Compound, Symmetry, System, Theory, Result
TiIrGe, Pnma, (100) surface, DFT-r2SCAN, E_vac − EF 3.56 eV
AgCdGaTe3, I-42d, -, r2SCAN+rVV10, theoretical density 5.88 g/cm³; energy above the lowest-energy combination of other phases 9 meV atom⁻¹; crystal binding energy relative to isolated atoms 2.85 eV/atom
rock-salt ZrN, Fm-3m, (100) surface, the study of adsorption in HSE06 (starting from r2SCAN's structures), Ead of O using HSE06 -0.834 eV
TaV3C, Pnma, -, DFT-r2SCAN, formation enthalpy -0.37 eV/atom
tetragonal MgPd6Sb, No. 123, -, DFT-r2SCAN, volume per atom 15.7 A^3/atom
orthorhombic B2HfNi5O10, No. 62, -, r2SCAN+U, formation enthalpy -2.09 eV/atom
monoclinic CrSe5Ta, No. 11, -, r2SCAN+rVV10, calculated E_gap 0.00 eV
Ta3Ge, I-4, interstitial Ne, DFT-r2SCAN, binding energy of a single interstitial Ne atom -6.45 eV; relaxation volume of one Ne interstitial 12.7 Å3; total magnetic moment of the cell with one extra Ne atom relative to the pristine cell 0.00 μB